First-principles data

Task: estimate the GGA-PBEsol result for neutral antisite Ni on the In sublattice (Ni(In)) (next to 6 In, 2 Ni and 6 Rh) in Rh₅NiIn₆ (P2/m, No. 10) (24-atom cell).
Answer: density of electronic states g(E) within roughly 0.4 eV on either side of the Fermi level 0.529 states/eV per atom

Task: estimate the vdW-DF result for In₅Al₃P₇As (R3m, No. 160).
Answer: computed maximum gap around the Fermi energy 0.858 eV and computed occupied-unoccupied gap 0.858 eV

Task: estimate the HSE result for a neutral Ge vacancy (5-fold site) in La2AgCu4Ge3 (P-4m2) (30-atom cell).
Answer: density of electronic states g(E) within roughly 0.4 eV on either side of the Fermi level 0.314 states/eV per atom

Task: estimate the GGA-PBEsol result for Nb2TaVGe4Sb4 (I4mm).
Answer: formation enthalpy -0.34 eV per atom

Task: estimate the HSE06+D3(BJ) result for an ultrathin sheet of HfTaS₂Se₂ (Cm, No. 8) (2 layers).
Answer: density of electronic states g(E) within roughly 0.2 eV on either side of the Fermi level 0.309 states/eV per atom

Q: What does r²SCAN give for an As atom occupying a Sn lattice site (As(Sn)) in Zr₅GaSn₃ (P6₃/mcm, No. 193) (1 in 12)?
A: The density of electronic states g(E) within roughly 0.4 eV on either side of the Fermi level is 0.575 states/eV per atom.

Task: estimate the GGA-PBEsol result for Ca3CuN2O (P4/mmm).
Answer: density of electronic states g(E) within roughly 0.4 eV on either side of the Fermi level 0.442 states/eV per atom

Q: What does PET-OMat-S (machine-learned potential) give for a neutral As-on-Ga antisite (site 1 of 5) in Ga5Al3As8 (P1) (32-atom cell, from the pure elements)?
A: The formation energy is 1.76 eV.

Task: estimate the r2SCAN+SOC result for the Ti₃RhPt₂(101) surface (P4/mmm, No. 123) (10.9 Å film).
Answer: vacuum work function 4.39 eV

Task: estimate the GGA-PBEsol result for the LaRhPF(100) surface (P4/nmm, No. 129) (9.7 Å film).
Answer: CBM depth below vacuum 3.72 eV

Task: estimate the LDA result for Zr₃Zn₄In₂ (C2/m, No. 12).
Answer: density of electronic states g(E) within roughly 0.2 eV on either side of the Fermi level 0.465 states/eV per atom

Task: estimate the r²SCAN result for the CaSn₂Te₃(11-20) surface (P-3m1, No. 164) (6.7 Å film).
Answer: ionization potential 4.35 eV

Task: estimate the r2SCAN+rVV10 result for the GeSb₂Se₂Te₂(10-11) surface (R-3m, No. 166) (10.6 Å film) (remark: doubtful: it includes the strain energy of another functional's geometry).
Answer: surface energy σ 0.29 J/m^2

Q: What does HSE give for neutral antisite Ga on the Sb sublattice (Ga(Sb)) in Ga₄N₂PSb (Pmm2, No. 25) (32-atom cell)?
A: The density of electronic states g(E) within roughly 0.4 eV on either side of the Fermi level is 0.101 states/eV per atom.

Task: estimate the HSEsol result for Sb substituting for Si in Heusler MnCo2Si (Fm-3m) (1 in 8).
Answer: density of electronic states g(E) within roughly 0.4 eV on either side of the Fermi level 0.248 states/eV per atom, electron spin polarization in an energy window around EF 34.03 %, net magnetic moment of the simulation cell (spin only) 41.31 μ_B and maximum atom-resolved spin moment 3.528 μ_B

Task: estimate the BEEF-vdW result for the Co₃Si(010) surface (Cmcm, No. 63) (3.7 Å film) (remark: doubtful: it includes the strain energy of another functional's geometry).
Answer: surface energy σ 2.40 J/m^2

Task: estimate the PET-OMat-S (machine-learned potential) result for Sr₂NiCu (P6₃/mmc, No. 194) (remark: without LO-TO splitting).
Answer: highest optical phonon frequency at Γ 200 cm^-1

Q: What does PET-OMat-S (machine-learned potential) give for the Rh₅Sn(010) surface (C2/m, No. 12) (7.8 Å film)?
A: The surface energy σ is 1.94 J/m^2.

Q: What does rMS-RPBEl give for the Si₂CGe(100) surface (C2, No. 5) (12.0 Å film) (remark: doubtful: it includes the strain energy of another functional's geometry)?
A: The surface energy σ is 1.05 J/m^2.

Q: What does HSE06+D3 give for a sheet of KPb2C2O6F (P63/mmc) (2 layers)?
A: The average nearest-neighbour interatomic distance is 1.657 Å, the thickness between the outermost atoms is 11.69 Å and the mean layer spacing is 7.062 Å.

Q: What does r²SCAN give for the Sc₄HfPd₅(110) surface (P4/mmm, No. 123) (9.2 Å film)?
A: The average nearest-neighbour interatomic distance is 2.727 Å, the slab thickness between the outermost nuclei is 7.149 Å and the smallest interatomic separation is 2.659 Å.

Q: What does r²SCAN give for the Cd₂Hg₃S₃Se₂(010) surface (Imm2, No. 44) (6.3 Å film)?
A: The CBM depth below vacuum is 4.47 eV.

Task: estimate the GGA-PBEsol result for a neutral Ta-site vacancy (V(Ta)) (site 1 of 3) in TiTa₃Nb₂C₃ (P3m1, No. 156) (36-atom cell, from the pure elements).
Answer: formation energy 5.93 eV

Q: What does GGA-PBEsol give for neutral antisite Mo on the Cr sublattice (Mo(Cr)) in Hf₂Mo₃Cr (R-3m, No. 166) (24-atom cell)?
A: The density of electronic states g(E) within roughly 0.4 eV on either side of the Fermi level is 0.619 states/eV per atom.

Q: What does HSE give for the (001) surface of LuNiAl2 (Cmcm) (13.5 Å film)?
A: The computed electronic band gap is 0.00 eV.

Q: What does HSE give for LaPtSb (P6₃mc, No. 186)?
A: The density of electronic states g(E) within roughly 0.4 eV on either side of the Fermi level is 0.251 states/eV per atom.

Q: What does GGA-PBEsol give for a Hf atom occupying a Ta lattice site (Hf(Ta)) in Mn₂Ta₂O₇ (C2/m, No. 12) (1 in 6) (remark: not the ground state)?
A: The substitution energy is -0.93 eV.

Q: What does r2SCAN+SOC give for the SrPdZnGe₂(100) surface (I-4m2, No. 119) (8.5 Å film)?
A: The vacuum work function is 3.80 eV.

Task: estimate the r²SCAN result for a neutral Al-site vacancy (V(Al)) (site 1 of 5) in ordered Ga₀.₁₂₅Al₀.₈₇₅N (Amm2, No. 38) (48-atom cell) (remark: doubtful: the moment doesn't fit the electron count, so bands are partly filled on this k-mesh).
Answer: computed maximum gap around the Fermi energy 3.354 eV and computed occupied-unoccupied gap 0.000 eV

Task: estimate the MACE-MPA-0 (machine-learned potential) result for a Ru atom occupying a Ta lattice site (Ru(Ta)) (site 1 of 3) in 4H(a)-tantalum diselenide (1 in 16) (remark: doubtful: it includes the strain energy of another functional's geometry).
Answer: substitution energy 1.54 eV

Task: estimate the r2SCAN-L result for an Ag atom occupying an Ir lattice site (Ag(Ir)) (11-fold site) in Mg₂Ta₂Ir₃ (R-3m, No. 166) (1 in 12).
Answer: density of electronic states g(E) within roughly 0.4 eV on either side of the Fermi level 0.408 states/eV per atom

Q: What does r2SCAN+D3(BJ)-ATM give for a vanadium atom occupying an In lattice site in corundum-type indium(III) oxide (1 in 16)?
A: The net magnetic moment of the simulation cell (spin only) is 1.926 μ_B and the maximum atom-resolved spin moment is 1.599 μ_B.